DFT results

α-cristobalite SiO₂(101) surface with 4.9 single silanol groups/nm², reaction O-SiHCl2* + H2O2 → O-SiCl2(OH)* + H2O (oxidant's insertion; following O-H* + SiHCl3 → O-SiHCl2* + HCl; the grafted Si is bonded to one O of the surface), 1.63 nm² cell | HSE06-D3(BJ)//r²SCAN+rVV10 (remark: not checked against measurements; a lower path may exist) | activation energy from the adsorbed state 1.32 eV | E(TS) − E(separated reactants) 0.63 eV | reverse barrier from the adsorbed products 5.66 eV | effective activation barrier E_eff (maximum height of any state above any preceding state, desorption included) 1.32 eV
monoclinic HfO₂, complex of a Ba-on-Hf substitution and a Ba-on-Hf substitution (Ba_Hf–Ba_Hf), charge -1, spin 1/2, about C1 symmetry, nucleus: Hf with 8 O at 2.12 to 2.32 Å, 2.32 Å from the atom with the most spin | HSE06 hybrid DFT (remark: this charge is never the stable one; the isotropic part lacks core polarization) | smallest-magnitude principal value of the ¹⁷⁷Hf hyperfine tensor -14.6 MHz | ¹⁷⁷Hf A-tensor eigenvalue of intermediate magnitude -15.3 MHz | hafnium-177 hyperfine interaction tensor eigenvalue farthest from zero -17.1 MHz